* nitrogen substituting for oxygen in amorphous InGaZnO4 with a low density of 5.53 g/cm³, O site coordinated by two Zn (2.07, 2.17 Å) and two In (2.09, 2.15 Å) in the pristine host: HISS (remark: a learned potential made the glass; not checked against measurements, and a related check on crystals missed; one site in one model) energy of reaction of ½N2 with the oxygen vacancy of charge 0 to give a filled site of charge -1 (Fermi level at the bottom of the conduction band, negative if energetically favourable) 0.23 eV, energy of reaction of ½N2 with the oxygen vacancy of charge +2 to give a filled site of charge -1 (Fermi level at the bottom of the conduction band, negative if energetically favourable) -0.79 eV